DFT results

r2SCAN+rVV10 predicts that substitutional zinc on the thallium site in hexagonal TlBr (P6₃/mmc) (substituted fraction x = 1/18) has a total spin magnetic moment of the cell of 1 Bohr magnetons and a maximum site-projected spin moment of 0.182 Bohr magnetons.
r2SCAN meta-GGA predicts that In substituting for Zn (site 2 of 2) in HgZn2Te3 (Cc) (1 in 12) has a cell parameter a of 7.725 Å, a length of lattice vector b of 13.38 Å, a c-axis lattice parameter of 7.714 Å, an average distance from the dopant site to its 4 nearest neighbors of 2.861 Å and a relative change in mean atomic volume of 2.286 %.